DFT results

formula, space group, experiment, theory, Eg (r2SCANh) [eV], "ΔEg (smallest vertical gap minus band gap, r²SCANh) [eV]"
chalcopyrite copper iron sulfide, -, band gap = 0.53 eV (chalcopyrite), r2SCANh, 1.31, 0.17
SrLa2Cu2O6, I4/mmm, -, r2SCANh, 2.09, 0.38
spinel cobalt ferrite, Fd-3m, -, r2SCANh, 1.06, 0.94
RaMnO2, Cmcm, -, r2SCANh, 0.92, 0.00
Cs2CrI4, Cmce, -, r2SCANh, 1.46, 0.05
Rb4Cr3Cl10, P-1, -, r2SCANh, 3.10, 0.00
Li2FeO3, C2/m, -, r2SCANh, 1.92, 0.03
Ruddlesden-Popper Sr2MnO4, -, -, r2SCANh, 2.05, 0.00
CsMn2AsTe, I4mm, -, r2SCANh, 1.77, 0.09
Mn2RuBr7, C2/m, -, r2SCANh, 1.54, 0.00
trivanadium pentoxide, Cmc21, "V3O5 (semiconducting low-temperature phase, P2/c): optical gap = 0.62 eV (single crystal, 296 K, direct-transition plot, approximate, reflectance)", r2SCANh, 1.14, 0.00
K2CuMnF6, I4/mmm, -, r2SCANh, 1.43, 0.24
CoTcCl6, R3, -, r2SCANh, 2.53, 0.01
Ba2CrRuO6, Fm-3m, -, r2SCANh, 1.98, 0.04
CuMoS2, Pc, -, r2SCANh, 1.24, 0.07
FeVO3, R-3, -, r2SCANh, 1.02, 0.23
MnFeP2O7, P1, -, r2SCANh, 2.97, 0.02
MnV2O4, I41/a, -, r2SCANh, 2.08, 0.02